Calculated properties

Compound & Space group & Functional & Energy spacing of the two uppermost valence bands [eV] \\
\hline
Pa2OF8 & C2/m & r2SCAN meta-GGA & 0.05 \\
Cs3Ca2I2Cl5 & I4/mmm & r2SCAN+rVV10 & 0.00 \\
Sr4Sn2Se9 & Pbam & r2SCAN+rVV10 & 0.00 \\
Li6Pd2O7 & P-1 & r2SCAN meta-GGA & 0.11 \\
NaPbP3O9 & P-1 & r2SCAN meta-GGA & 0.13 \\
2M-CaZrTi2O7 & - & r2SCAN meta-GGA & 0.00 \\
LuY3O6 & C2 & r2SCAN meta-GGA & 0.00 \\
Li4OsH6 & R-3c & r2SCAN meta-GGA & 0.00 \\